Q: What does r²SCAN give for the (11-20) facet of Ni6In2SnSb [P-6m2] (6.2 Å film)?
A: The mean nearest-neighbour (NN) spacing is 2.477 Å, the distance between the top and bottom atomic planes of the slab is 4.483 Å and the shortest interatomic distance is 2.401 Å.

Task: estimate the r²SCAN result for the (0 0 1) facet of Sc2NO [C2/c] (4.4 Å film).
Answer: mean nearest-neighbour (NN) spacing 2.154 Å, distance between the top and bottom atomic planes of the slab 2.196 Å and shortest interatomic distance 2.146 Å

Q: What does PBEsol give for a (111)-oriented film of Sr2Rh (about 8 Å thick, with Ca for the outermost Sr)?
A: The mean nearest-neighbour (NN) spacing is 3.055 Å, the vertical distance between the top and bottom atoms is 5.968 Å and the substituent–host nearest-neighbor distance in the film is 3.077 Å.

Q: What does r²SCAN give for the (10-10) surface of CsKNaP [P-3m1] (9.0 Å film)?
A: The mean nearest-neighbour (NN) spacing is 3.055 Å, the distance between the top and bottom atomic planes of the slab is 8.554 Å and the shortest interatomic distance is 2.667 Å.

Q: What does PBEsol give for the (10-11) facet of MnNiSe3 [R-3] (10.1 Å film)?
A: The mean nearest-neighbour (NN) spacing is 2.315 Å, the distance between the top and bottom atomic planes of the slab is 9.046 Å and the shortest interatomic distance is 2.278 Å.

Task: estimate the r²SCAN result for the (1 0 1) facet of RhAuIn4 [P4/mmm] (7.4 Å film).
Answer: mean nearest-neighbour (NN) spacing 2.725 Å, distance between the top and bottom atomic planes of the slab 5.699 Å and shortest interatomic distance 2.685 Å

Q: What does r²SCAN give for the (0 1 0) facet of Sr5AgO6 [C2/m] (5.3 Å film)?
A: The mean nearest-neighbour (NN) spacing is 2.377 Å, the distance between the top and bottom atomic planes of the slab is 3.299 Å and the shortest interatomic distance is 2.300 Å.

Task: estimate the PBEsol result for the (0 0 1) facet of cubic V4GaS8 (14.3 Å film).
Answer: mean nearest-neighbour (NN) spacing 2.256 Å, distance between the top and bottom atomic planes of the slab 12.27 Å and shortest interatomic distance 2.182 Å

Q: What does r²SCAN give for the (0 1 0) facet of Mg4La2PtAg [Amm2] (11.0 Å film)?
A: The mean nearest-neighbour (NN) spacing is 2.809 Å, the distance between the top and bottom atomic planes of the slab is 8.954 Å and the shortest interatomic distance is 2.653 Å.

Task: estimate the r²SCAN result for the (1 0 0) facet of CoCu4Al5 [C2/m] (5.0 Å film).
Answer: mean nearest-neighbour (NN) spacing 2.373 Å, distance between the top and bottom atomic planes of the slab 4.534 Å and shortest interatomic distance 2.267 Å

Q: What does PBEsol give for a (101) film of Sr3Ca4 (about 9 Å thick ({710} on the underlying cubic axes), with Ba for the outermost Ca)?
A: The mean nearest-neighbour (NN) spacing is 3.859 Å, the vertical distance between the top and bottom atoms is 9.106 Å and the substituent–host nearest-neighbor distance in the film is 3.963 Å.

Task: estimate the r2SCAN+rVV10 result for a sheet of SnGeSTe [Pm] (1 layer).
Answer: mean nearest-neighbour (NN) spacing 2.628 Å, vertical distance between the top and bottom atoms 8.562 Å, lattice parameter a 4.011 Å and unit cell dimension b 4.757 Å

Q: What does r²SCAN give for the (1 1 0) facet of TiNbVSn [F-43m] (6.8 Å film) (remark: doubtful)?
A: The mean nearest-neighbour (NN) spacing is 2.768 Å, the distance between the top and bottom atomic planes of the slab is 4.846 Å and the shortest interatomic distance is 2.734 Å.

Q: What does r²SCAN give for the (0 0 1) facet of TiNbAu [P4/nmm] (9.2 Å film)?
A: The mean nearest-neighbour (NN) spacing is 2.794 Å, the distance between the top and bottom atomic planes of the slab is 7.625 Å and the shortest interatomic distance is 2.780 Å.

Task: estimate the r²SCAN result for the (11-20) surface of CaYTeSe [R3m] (4.2 Å film).
Answer: mean nearest-neighbour (NN) spacing 2.806 Å, distance between the top and bottom atomic planes of the slab 2.957 Å and shortest interatomic distance 2.721 Å

Q: What does r²SCAN give for the (10-10) facet of Pt2Si3 [P63/mmc] (10.1 Å film)?
A: The mean nearest-neighbour (NN) spacing is 2.401 Å, the distance between the top and bottom atomic planes of the slab is 8.894 Å and the shortest interatomic distance is 2.276 Å.